Computed values

Crystal	Space group	Case	Functional	Result
rhombohedral Ta4Mo2Re2O23	No. 155	-	HSE	calculated band gap 2.42 eV
Al2WN4	I-4	-	r2SCAN+rVV10	net moment 0.00 μB/atom
tetragonal BeGa2SnAs4	No. 82	interstitial hydrogen	r²SCAN	volume that one added H atom takes up 17.6 Å³
tetragonal Cs2LiCuTe2(001)	No. 115	-	r2SCAN+rVV10	semilocal ionisation energy 1.60 eV; semilocal electron affinity 0.36 eV
cubic Mn2Sb2O7(110)	No. 227	-	r2SCAN+U	surface energy 1.08 J/m2
orthorhombic TlCO3	No. 63	-	r²SCAN	density 6.09 g/cm³; cohesive energy 4.71 eV/atom; states at Fermi level 0.245 per eV per atom
Ni4B3	Pnma	-	GGA-PBEsol	shear modulus 119 GPa; Young's modulus 312 GPa
Cu5In17Se28	P1	-	r2SCAN+rVV10	energy of formation -0.59 eV/atom
tetragonal InAlSi2Se6	No. 127	-	r2SCAN+rVV10	calculated band gap 1.27 eV
monoclinic RhBiSb(100)	No. 14	-	the study of adsorption in HSE06 (starting from r2SCAN+rVV10's structures)	adsorption energy of H by HSE06 -0.21 eV
Sc6Hf2N7	Fm-3m	-	r²SCAN	energy of formation -2.02 eV/atom
orthorhombic TlIn2O3(OH)3	No. 62	-	HSE06+D3	calculated band gap 2.88 eV